First-principles data

Calculations on hydroxylated rutile SnO₂(110) with 4.7 terminal and 4.7 bridging OH per nm², after replacement of 0.8 OH per nm² by Br (1.29 nm^2 surface supercell) with r2SCAN+rVV10 (remark: sensitive to the slab's thickness) yield a highest occupied level of the slab's upper half (relative to vacuum) of -7.34 eV and a lowest unoccupied level of the slab's upper half (relative to vacuum) of -5.39 eV.
Calculations on (0001)-oriented α-phase Al₂O₃ (initially adsorbate-free) with 2 Br substituted per O removed, at 5.1 O removed per nm² (1.37 nm^2 surface supercell) with HSE06//r2SCAN+rVV10 (remark: a rebuilt layer, which a real surface needn't reach) yield a highest occupied level of the slab's upper half (relative to vacuum) of -8.07 eV and a lowest unoccupied level of the slab's upper half (relative to vacuum) of -3.61 eV.
Calculations on GaN (101̄0) slab with every top Ga bonded to one OH and every top N to one H, after swapping 4.1 OH/nm² for F (0.99 nm^2 surface supercell) with r2SCAN+rVV10 yield a highest occupied level of the slab's upper half (relative to vacuum) of -7.54 eV and a lowest unoccupied level of the slab's upper half (relative to vacuum) of -4.62 eV.
With r2SCAN+rVV10, we obtain for O adsorbed at 12.5 per nm² on Ge(100)-(2×1) with one Cl terminating each dimer atom (1.28 nm^2 surface supercell) (remark: a rebuilt layer, which a real surface needn't reach; this method missed its lab check on level shifts) a highest occupied level of the slab's upper half (relative to vacuum) of -6.16 eV and a lowest unoccupied level of the slab's upper half (relative to vacuum) of -4.76 eV.